DFT results

[DFT-r2SCAN] LuSc2Hf6 (P6_3/mmc, hexagonal) (remark: the magnetic order is undecided): maximum on-site magnetic moment = 0.29 μ_B, saturation magnetization = 0.00 T, modulus of the electron spin polarization P(EF) = 0.0 %, magnetic energy difference ΔE = E_other − EFM (lowest-energy other order) = -1 meV per magnetic atom
[DFT-r2SCAN] SrMnRuP2 (P4/mmm, tetragonal): maximum on-site magnetic moment = 3.66 μ_B, saturation magnetization = 0.00 T, modulus of the electron spin polarization P(EF) = 0.0 %, magnetic energy difference ΔE = E_other − EFM (lowest-energy other order) = -454 meV per magnetic atom